compound & case & method & remark & Ti contribution to the conduction band minimum [%] & CBM spin splitting (minority − majority) [eV] \\
\hline
Ti-doped InGaZnO₄ (R3m, 25% of Ga sites substituted, 3.1×10²¹ cm⁻³) & Ga/Zn layer-ordered crystal, periodic neutral dopants, pristine r2SCAN cell, no SOC & DFT (r2SCAN) & not checked against measurements; dopant states pin the Fermi level, so the carrier count is an estimate & 1.4 & 0.008 \\
titanium-doped β-Ga₂O₃ (C2/m) at a doping level of 9.5×10²⁰ cm⁻³ (2.5% of the gallium sites) & neutral dopant in a periodic supercell, site coordinated by 6 O, undoped r2SCAN lattice parameters, without SOC & TASK on r2SCAN geometries & not checked against measurements & 1.8 & 0.006 \\